r2SCAN+rVV10 with HSE06 band edges predicts that the CaWO₄(112)/Ni(001) interface has an n-type Schottky barrier of 1.15 eV.

r2SCAN+rVV10 with HSE06 band edges predicts that a cubic Co₂MnSi(110)/cubic SiGe(110) stack (remark: this method failed a lab check: a barrier's change between two metals on one substrate) has an n-type Schottky barrier of 0.623 eV and a p-type Schottky barrier of 0.385 eV.